zinc metastannate [Pnc2], neutral missing O atom (VO) (site 4 of 4), 40-atom cell; DFT (r2SCAN); mean outward relaxation of the nearest neighbours around the defect -0.008 Å; largest displacement magnitude among host-lattice atoms 0.270 Å
La2Ir4AlSn3 [P-4m2], neutral Al on the Sn site (AlSn) (4-fold site), 30-atom cell; DFT (r2SCAN); mean outward relaxation of the nearest neighbours around the defect -0.134 Å; largest displacement magnitude among host-lattice atoms 0.172 Å
Ca4Au3Sb [I4/mmm], neutral Au vacancy (14-fold site), 32-atom cell; DFT (r2SCAN); mean outward relaxation of the nearest neighbours around the defect 0.032 Å; largest displacement magnitude among host-lattice atoms 0.068 Å
Nb2Ru7Al5 [P2/m], neutral Nb on the Al site (NbAl) (next to 6 Al and 8 Ru), 28-atom cell; DFT (r2SCAN); mean outward relaxation of the nearest neighbours around the defect 0.019 Å; largest displacement magnitude among host-lattice atoms 0.051 Å
YMnPt6 [P4/mmm], neutral missing Mn atom (VMn), 32-atom cell; DFT (PBEsol); mean outward relaxation of the nearest neighbours around the defect -0.024 Å; largest displacement magnitude among host-lattice atoms 0.038 Å
Zr5Pb3Te [P63/mcm], neutral missing Pb atom (VPb), 36-atom cell; DFT (r2SCAN); mean outward relaxation of the nearest neighbours around the defect -0.034 Å; largest displacement magnitude among host-lattice atoms 0.263 Å
TiVW4N6 [Pm], neutral N vacancy (site 1 of 6), 24-atom cell; DFT (r2SCAN); mean outward relaxation of the nearest neighbours around the defect -0.012 Å; largest displacement magnitude among host-lattice atoms 0.031 Å
Pb7S5SeTe [Imm2], neutral Te on the Pb site (TePb) (site 7 of 7), 28-atom cell; DFT (r2SCAN); mean outward relaxation of the nearest neighbours around the defect 0.003 Å; largest displacement magnitude among host-lattice atoms 0.283 Å
Li2TaO3 [C2/m], neutral O vacancy (site 1 of 2), 36-atom cell; DFT (r2SCAN); mean outward relaxation of the nearest neighbours around the defect 0.040 Å; largest displacement magnitude among host-lattice atoms 0.107 Å
ErFe2Si2 [I4/mmm], neutral missing Er atom (VEr), 25-atom cell; DFT (PBEsol); mean outward relaxation of the nearest neighbours around the defect -0.007 Å; largest displacement magnitude among host-lattice atoms 0.025 Å
D03 Mg3Y [Fm-3m], neutral missing Y atom (VY), 32-atom cell; DFT (r2SCAN); mean outward relaxation of the nearest neighbours around the defect -0.259 Å; largest displacement magnitude among host-lattice atoms 0.259 Å
Ru8GeSi7 [P4/mmm], neutral Si vacancy (site 4 of 5), 32-atom cell; DFT (r2SCAN); mean outward relaxation of the nearest neighbours around the defect 0.029 Å; largest displacement magnitude among host-lattice atoms 0.113 Å